First-principles data

compound & case & theory & remark & Δ$_r$S(298 K, 1 bar) [J/(mol K)] & zero-point energy correction to the reaction enthalpy [kJ/mol] \\
\hline
insertion reaction In(CH$_3$)$_3$ + SiH$_2$ → In(SiH$_2$CH$_3$)(CH$_3$)$_2$ in the gas phase & - & ωB97X-D3(BJ) & - & -145.2 & 18.3 \\
gas-phase reaction Ru(C2H5)Cp(CO)2 + SiF(OSiH3)3 → RuCpF(CO)2 + Si(OSiH3)3(CH2CH3) & second reactant: a molecular model of a fluoride; surface modeled: silica & ωB97X-D3(BJ) & - & 13.1 & -3.3 \\
gas-phase reaction Al(CH3)3 + cyclo[OSiH2OSiH2OSiH2] → Al(OSiH2OSiH2OSiH2CH3)(CH3)2 & second reactant: a molecular model of a siloxane ring of three Si; surface modeled: silica & ωB97X-D3(BJ) & the new group bends back onto the metal, which a surface may not allow & -167.3 & 8.9 \\
gas-phase reaction MoOCl4 + C6H5OH → MoO(OC6H5)Cl3 + HCl & second reactant: a molecular model of a phenolic hydroxyl; surface modeled: an oxidised carbon mask, or a resist & ωB97X-D3(BJ) & - & -30.5 & -10.6 \\
gas-phase abstraction from GeCl$_2$ by SiH$_3$ to form GeCl and SiH$_3$Cl & - & ωB97X-D3(BJ) & - & -15.7 & 10.0 \\
gas-phase reaction MoOCl4 + SiF(OSiH3)3 → Mo(OSi(OSiH3)3)Cl4F & second reactant: a molecular model of a fluoride; surface modeled: silica & ωB97X-D3(BJ) & - & -183.4 & 4.0 \\
gas-phase reaction Zr(N(CH3)2)4 + SiH3NHSiH3 → Zr(N(SiH3)2)(N(CH3)2)3 + HN(CH3)2 & second reactant: a molecular model of an imide bridge; surface modeled: silicon nitride & ωB97X-D3(BJ) & - & -19.7 & 8.1 \\
gas-phase reaction HfI4 + SiH(NH2)3 → HfHI3 + SiI(NH2)3 & second reactant: a molecular model of a hydride on nitride; surface modeled: silicon nitride & ωB97X-D3(BJ) & - & 23.3 & -4.4 \\